Measurements on SiC (β, F-43m) find a formation enthalpy of -65.27 kJ/mol (298.15 K). We ran DFT (PBE) on trigonal SiC (carborundum) (space group P3m1, no. 156) (remark: doubtful: it includes the strain energy of another functional's geometry) and found that its ΔEf is 0.50 eV atom⁻¹.
We ran PET-OMAD-S (machine-learned potential) on tetragonal Ba2SrTi3O9 (space group P4mm, no. 99) (+1.2% (001) biaxial strain) and found that its strain-induced change in total energy is 3.354 meV/atom and its mean in-plane stress (negative in compression) is 3.523 GPa.
When tetragonal Mo4N3 (space group I4/mmm, no. 139) (at 4 GPa) is calculated with DFT (PBEsol), the density of electronic states g(E) within roughly 0.2 eV on either side of the Fermi level is 0.874 states/eV per atom.
We ran DFT (PBEsol) on monoclinic ordered RuGe0.5Si0.5 (space group P2_1, no. 4) (uniaxial strain ∥ [100]: +3%) and found that its strain-induced change in total energy is 5.935 meV/atom and its uniaxial stress σ (positive in tension) is 4.668 GPa.